Simulation summary

According to rVV10, a neutral Te vacancy (site 4 of 4) in PtSeTe (P3m1) (36-atom cell) has a N(E) within ~0.4 eV of EF of 0.395 states/eV per atom. At the GGA-PBEsol level, a neutral Ti-on-Sb antisite (Ti_{Sb}) (next to 10 Ti) in PdTi10Sb5 (C2) (32-atom cell) shows a N(E) within ~0.4 eV of EF of 1.043 states/eV per atom. At the r2SCAN+rVV10 level, Sb substituting for Mo (site 2 of 3) in TiMo3Se2Te6 (P3m1) (11.1% Sb) shows a N(E) within ~0.4 eV of EF of 0.383 states/eV per atom. At the SOGGA level, BiRhBa2N (P4/mmm) shows a N(E) within ~0.4 eV of EF of 0.461 states/eV per atom. According to HSE, AuCu4Mg2Zn2 (Imm2) has a N(E) within ~0.4 eV of EF of 0.237 states/eV per atom and an energy relative to the composition-weighted average of AuCu4Zn4 and AuCu4Mg4 in their I4/mmm forms of -14.45 meV per atom. According to OFR2, a neutral vacant Ni site (Va_{Ni}) (next to 8 Ni and 4 Sb) in InNi6Sb (P4/mmm) (32-atom cell) (remark: doubtful: the average over energy may be far from the value at the Fermi level itself, and can even change the other way) has a N(E) within ~0.4 eV of EF of 0.887 states/eV per atom. At the r²SCAN level, B incorporated on the Si sublattice (B_{Si}) (site 2 of 3) in WHf2Si3C6 (P3m1) (1 in 9) shows a N(E) within ~0.4 eV of EF of 0.199 states/eV per atom. According to r2SCAN+SOC, a neutral Zr interstitial in Zr5In3 (P63/mcm) (32-atom cell) has a N(E) within ~0.4 eV of EF of 0.938 states/eV per atom. At the HISS level, As substituting for Ti in α-Ti (P63/mmc) (1 in 36) shows a N(E) within ~0.4 eV of EF of 0.622 states/eV per atom. According to SCAN, Al6Cu4CaSr (P6/mmm) (remark: doubtful) has a N(E) within ~0.4 eV of EF of 0.311 states/eV per atom. At the DFT-LDA level, gamma-MoC (P-6m2) shows a N(E) within ~0.4 eV of EF of 0.237 states/eV per atom. According to r²SCAN, Ag incorporated on the Au sublattice (Ag_{Au}) (site 3 of 3) in GaZn3Au4Ca2 (C222) (1 in 12) (remark: doubtful: the cells may differ in a second way, such as a distortion that only some of them made, so their differences needn't come from the stated change) has a N(E) within ~0.4 eV of EF of 0.390 states/eV per atom.